Simulation summary

Ga [Cmcm, #63] / DFT-r2SCAN / formation energy 0.08 eV per atom
Cr2Cd2C [P-3m1] / DFT-r2SCAN / formation energy 0.04 eV per atom
CoPd2TlH [P4/mmm], no spin / DFT-r2SCAN / formation energy 0.12 eV per atom
AuP₅Sb₄ [P1, #1] / r2SCAN+rVV10 / formation energy 0.01 eV per atom
V2O5 [Pnma] / r2SCAN+rVV10 / formation energy -2.48 eV per atom [experiment: V2O5 (Pmmn): formation enthalpy = -373 kcal/mol (298 K)]
F₈PdZr [P2₁/c, #14] / r2SCAN+rVV10 / formation energy -2.71 eV per atom
Mn7C [Pmm2] / DFT-r2SCAN / formation energy -0.01 eV per atom
BiCuO₄Ti [Cmme, #67] / r2SCAN+rVV10 / formation energy -1.97 eV per atom
As₄BaPdTi₂ [P1̄, #2] / r2SCAN+rVV10 / formation energy -0.96 eV per atom
BeO₃Zn₂ [P2₁, #4] / DFT-r2SCAN / formation energy -2.04 eV per atom
Be₄HgSe₅ [Pna2₁, #33] / DFT-r2SCAN / formation energy -0.77 eV per atom
CrCuO₄ [Cmcm, #63] / DFT-r2SCAN / formation energy -1.44 eV per atom
Mn2SiO5 [I41/a] / DFT-r2SCAN / formation energy -2.36 eV per atom
Zr6Si [P21/m] / DFT-r2SCAN / formation energy -0.29 eV per atom
N₄Nb₅ [P31m, #157] / DFT-r2SCAN / formation energy -1.19 eV per atom
AlGeMn₂ [I4/mmm, #139] / DFT-r2SCAN / formation energy -0.21 eV per atom
Bi₂CaO₆Si [P2₁/c, #14] / DFT-r2SCAN / formation energy -2.28 eV per atom
N₄TaZr₃ [R3̄m, #166] / DFT-r2SCAN / formation energy -1.71 eV per atom
Fe4GaS8 [F-43m] / DFT-r2SCAN / formation energy -0.47 eV per atom
GaSb₄Tl₃ [P4̄3m, #215] / DFT-r2SCAN / formation energy 0.02 eV per atom
Cu₃N₃Nb₂S [P1, #1] / r2SCAN+rVV10 / formation energy -0.66 eV per atom
La₄Ni₃O₁₀ [I4/mmm, #139] / DFT-r2SCAN / formation energy -2.68 eV per atom
BeCd₂HgTe₄ [Pc, #7] / r2SCAN+rVV10 / formation energy -0.40 eV per atom
Al₂BO₈V₂ [P2₁, #4] / DFT-HSE06 / formation energy -2.80 eV per atom